DFT results

r2SCAN meta-GGA gives intermetallic PuIn₂ [#191] (remark: not the ground state; doubtful: it relaxed to a cell whose proportions differ from the given one's by over 8%) a volume of 25.5 Å³/atom.
DFT (PBEsol) gives AgCu5P [P4/mmm] a volume of 13.1 Å³/atom.
OFR2 gives intermetallic LiCu₃ [#221] (using the AuCu₃ cell parameters) (remark: doubtful) a mean Fermi velocity of 7.743 10⁵ m/s.
r2SCAN meta-GGA gives intermetallic Y₄AuHg [#123] a formation energy of -0.48 eV/atom.
PET-MAD-S 1.6 (machine-learned potential) predicts that Ca2OS [I-42d] has a lowest optical phonon at the zone centre (negative if imaginary) of 106.1 cm⁻¹.
SCAN gives S1 Se2 Te1 Zn4 [#1] a theoretical band gap of 1.23 eV.
r2SCAN meta-GGA predicts that barium silver nitride (BaAgN) [#15] (under uniaxial strain of +2.4% in the [010] direction) has a lattice constant a of 15.16 Å, a lattice constant b of 5.964 Å, a lattice constant c of 9.426 Å, a density of 6.253 g/cm³, a mean distance to the nearest neighbour of 2.328 Å and a shortest distance from Ba to its first shell of neighbours of 2.763 Å.
HSE06+D3 predicts that fcc Ar (at p = 3 GPa) has a theoretical smallest direct gap of 10.75 eV. In the lab, Ar (fcc, Fm-3m) at ambient pressure shows a band gap of 14.2 eV.
HSE06 hybrid DFT gives Cd2Zn4S2TeSe3 [Cm] (+2% uniaxial strain along [001]) a theoretical smallest direct gap of 1.664 eV, an energy relative to the unstrained cell of 1.903 meV/atom and a uniaxial stress, positive in tension of 1.347 GPa.
r2SCAN meta-GGA gives potassium gold hafnium telluride (K₂Au₂HfTe₄) [#21] a theoretical band gap of 0.83 eV.
PBEsol+SOC gives intermetallic Fe₃Mn [#10] a net magnetic moment of 1.79 μB/atom.
EAM (force field) predicts that intermetallic Pt₂Al [#62] ((010) in-plane biaxial strain of -2.4%) (remark: doubtful: it relaxed to a cell whose proportions differ from the given one's by over 8%) has an energy relative to the unstrained cell of 12.06 meV/atom and a mean in-plane stress, positive in tension of -5.411 GPa.
r2SCAN meta-GGA gives CaMg5ZnCu [C2/m] a density of 2.733 g/cm³, a mean distance to the nearest neighbour of 2.785 Å, a lattice constant a of 9.265 Å, a lattice constant b of 10.48 Å, a lattice constant c of 8.085 Å and a β of the conventional cell of 115.9 °.
DFT-LDA gives C₄H₄I₂ZnN₂ [#15] a theoretical smallest direct gap of 1.628 eV.
OFR2 predicts that Au5Li4 [I4/mmm] has a density of states within about 0.2 eV of the Fermi level of 0.343 states/eV per atom.
DD-r2SCANH gives ordered Ga₀.₅Al₀.₅Se [#187] ((0001) plane strained biaxially by -3%, remaining dimensions unchanged) a theoretical band gap of 2.35 eV.
r2SCAN meta-GGA gives barium vanadium sulfide (BaVS₃) [#221] (at p = 6 GPa) a density of states within about 0.2 eV of the Fermi level of 0.563 states/eV per atom and a spin polarisation near the Fermi level of 72.82 %.
EAM (force field) predicts that Fe8PtNi [P3m1] (remark: without LO-TO splitting) has a highest zone-center phonon frequency of 279 cm-1.
DFT (PBEsol) gives orthorhombic tridymite (SiO₂) [#20] (under +3.6% shear between [001] and [100]) an energy relative to the unstrained cell of 1.390 meV/atom and a shear stress of 0.810 GPa.
MACE-MPA-0 (machine-learned potential) predicts that intermetallic TaNb₂Ni₂Al₇ [#8] ((100) in-plane biaxial strain of +2%) has an energy relative to the unstrained cell of 10.85 meV/atom and a mean in-plane stress, positive in tension of 5.496 GPa.
HSE06 hybrid DFT predicts that Au1 Br2 Cl1 Cs2 Rb2 [#10] (remark: doubtful) has a hole mass (harmonic mean over directions) of 2.178 m_e.
HSE06 hybrid DFT gives sodium calcium yttrium fluoride (NaCaYF₆) [#143] a volume of 12.3 Å³/atom.
HSE06 hybrid DFT gives intermetallic HfMn₂Cu₃ [#123] a theoretical band gap of 0.00 eV.
AK13 gives C₁₄H₂₄Si₂ [#12] (at p = 1.5 GPa) (remark: doubtful) a hole mass (harmonic mean over directions) of 4.149 m_e.
optB86b-vdW gives tungsten tin oxide (WSnO₄) [#198] a hole mass (harmonic mean over directions) of 4.698 m_e.
r2SCAN meta-GGA predicts that intermetallic UCo₂Ni₂In [#44] has a density of states within about 0.4 eV of the Fermi level of 1.015 states/eV per atom.
DFT (PBEsol) gives C1 Cr1 N4 Zr4 [#107] (remark: doubtful) a formation energy of -1.45 eV/atom.
vdW-DF3-opt2 gives Pd5SnP [P4/mmm] a volume of 15.7 Å³/atom.
r2SCAN meta-GGA gives lanthanum iron palladium antimonide (LaFePdSb₂) [#129] a density of 8.535 g/cm³, a mean distance to the nearest neighbour of 2.712 Å, a lattice constant a of 4.579 Å, a lattice constant c of 10.11 Å and a mean distance from the Fe site to its 5 nearest neighbours of 2.532 Å.
DFT (PBEsol) predicts that clausthalite (PbSe) (at p = 2 GPa) (remark: doubtful: the gap is so narrow that the bands may be crossed or inverted) has a theoretical band gap of 0.05 eV. Experiment gives PbSe (Fm-3m) at ambient pressure a band gap of 0.27 eV (approximate).
AM05 predicts that Pt2 S2 Se1 Te1 [#11] (remark: doubtful: it includes the strain energy of another functional's geometry) has a formation energy of -0.34 eV/atom.
DFT (PBEsol) predicts that indium gallium aluminum phosphide (In₃GaAl₃P₇) [#160] ((0001) in-plane biaxial strain of -2%) has a volume of 21.8 Å³/atom.